Simulation summary

(11-20) hexagonal SrZnSi surface in P6_3/mmc, No. 194, slab thickness = 6.4 Å; HSE06 (remark: doubtful); electron affinity: 3.5 eV